At the GGA-PBEsol level, SnSi5Ge8 [Cm, #8] (remark: doubtful: the gap is so narrow that the bands may be inverted) shows a me* of 0.23 m₀. At the HSE06 hybrid DFT level, UNCl (1 0 0) [P4/nmm, #129] (3.8 Å film) shows a net spin moment of 0.67 μ_B/atom. According to HSE06 hybrid DFT, boron replacing carbon in CoLa2MgC [P4/mmm, #123] (1 in 6) has a DOS within ~0.4 eV of EF of 0.497 states/eV per atom. According to PET-OMat-S (machine-learned potential), Al2AgMn [P4/mmm, #123] has a shear modulus (VRH average) of 57.71 GPa, an aggregate Young's modulus Y (VRH) of 147.2 GPa, a C11 of 238.1 GPa, a C12 of 58.12 GPa, a C13 of 69.72 GPa and a C33 of 138.3 GPa. At the r2SCAN meta-GGA level, Ti2Pt9Pd [P4/mmm] shows a DOS within ~0.4 eV of EF of 0.734 states/eV per atom. At the HSE06 hybrid DFT level, S substituting for As (site 1 of 2) in Ga4As3Bi [C2] (1 in 18) shows a calculated ε(lowest unoccupied) − ε(highest occupied) of 0.000 eV. According to GGA-PBEsol, Ag2W5 (1 1 0) [C2/m, #12] (4.4 Å film) has a DOS within ~0.2 eV of EF of 0.939 states/eV per atom. According to r2SCAN meta-GGA, IrLa [P63/mmc, #194] has a DOS within ~0.2 eV of EF of 0.355 states/eV per atom and a mean Fermi speed of 4.874 10⁵ m/s. According to PBEsol+DMFT, a thin (0001)-oriented layer of Co5Ru2 (about 14 Å thick ({111} on the underlying cubic axes), with Cu for the outermost Ru) has a largest persistent d-electron local moment in the paramagnet of 0.977 μB, a highest instantaneous on-site magnetic moment of the d electrons of 1.661 μB and a quasiparticle mass enhancement factor m*/mb of 2.450. According to MS2, a 2D slab of Mo2Nb2O11 [R-3m, #166] (2 layers) (remark: doubtful) has a mh* (harmonic average over directions) of 1.512 m₀. At the r2SCAN meta-GGA level, Al2Ga3B3P8 [P222, #16] shows a cell length a of 5.070 Å, a b-axis length of 5.099 Å and a c lattice constant of 10.44 Å. According to optB88-vdW, rubidium replacing cesium in InCaCsBr6 [P312, #149] (1 in 6) (remark: doubtful: it includes the strain energy of another functional's geometry) has a substitutional energy of 0.14 eV. At the r2SCAN+D3(BJ)-ATM level, tin replacing arsenic (site 1 of 2) in In7N2P3As2 [Cm, #8] (25% Sn) shows a calculated ε(lowest unoccupied) − ε(highest occupied) of 0.000 eV. According to rVV10, cadmium replacing indium (site 2 of 2) in ε-InSe [P-6m2, #187] (1 in 16) (remark: doubtful: the moment doesn't fit the electron count, so bands are partly filled on this k-mesh) has a calculated ε(lowest unoccupied) − ε(highest occupied) of 0.000 eV. According to rMS-RPBEl, a 2D slab of SnZrS3Se [Pmn21, #31] (5 layers) (remark: doubtful) has a conduction band minimum below the vacuum level of 5.89 eV. At the r2SCAN+D3(BJ) level, a neutral sulfur antisite on the selenium site (site 3 of 3) in ordered InSe0.75S0.25 [Pmm2, #25] (32-atom cell, from the pure elements) shows a ΔEf of -0.19 eV.